Simulation summary

- NaLiGa2Te4 in P-42c, tetragonal: PET-MAD-S 1.6 (machine-learned potential) transverse wave speed cT in a polycrystalline solid 1.513 km/s, Debye temperature ΘD from the average sound velocity 159.5 K